Compound & Case & Method & Remark & Result \\
\hline
GaN(0001) with 75% of the surface Ga atoms bearing OH and 25% bearing H₂O & reaction O-H* + MoO2Cl2 → O-MoO2Cl* + HCl, 1.05 nm² of surface per supercell & r2SCAN+rVV10 & other bonds change too; the polar slab has an unscreened field; the slab has a lower form & length of the new Mo-O bond in the product 1.84 Å \\
amorphous Al₂O₃ with 7.2 OH per 100 Å² of surface & reaction [C6H6N]* + WOCl4 → Cl* + [C6H6N]WOCl3 at a full inhibitor layer of aniline (bound by aniline + OH* → C6H6N* + H2O; 4.5 per nm²), less one molecule per cell,, 1.11 nm² surface unit cell, gas-phase pressure of 10 Pa & transition-state theory on r2SCAN+rVV10 & not checked against measurements; from a constrained structure, not a true saddle; one patch of a glass that a learned potential made; the slab has a lower form; with estimated vibrations & Arrhenius activation energy of the reaction from the adsorbed state (400 °C) 0.99 eV; log10 of the prefactor of the reaction from the adsorbed state in s⁻¹ (400 °C) 13.2; log10 of the rate constant of the reaction from the adsorbed state in s⁻¹ (400 °C) 5.8; log10 of the reaction probability per collision (400 °C) -6.6 \\